First-principles data

Pt3Au (Pm-3m)
functional: EAM (force field)
mixing energy relative to Pt and Au in the Fm-3m structure: 65.53 meV/atom

L12 PtAu3
functional: WC
remark: doubtful: it includes the strain energy of another functional's geometry
mixing energy relative to Pt and Au in the Fm-3m structure: 35.60 meV/atom

Pt5Au3 (I4/mmm)
functional: AM05
remark: doubtful: it includes the strain energy of another functional's geometry
mixing energy relative to Pt and Au in the Fm-3m structure: 59.80 meV/atom

Pt7Au (Fm-3m)
functional: DFT-r2SCAN
remark: doubtful
mixing energy relative to Pt and Au in the Fm-3m structure: 24.70 meV/atom

PtAu (P4/mmm)
functional: DFT-PBEsol
mixing energy relative to Pt and Au in the Fm-3m structure: 84.23 meV/atom